Crystal & System & Method & Remark & Interlayer spacing (between the lower NiSi and the upper Ti) [Å] \\
\hline
MnP-type NiSi(010) / hcp Ti(0001) junction & stacking from bottom to top, 1:4 coincidence cell, strain ≤ 2.7%, close-packed rows rotated by 13° from one crystal to the next & DFT (r2SCAN) & an idealized interface; the two crystals' first layers interlock; a lower structure may exist & 0.31 \\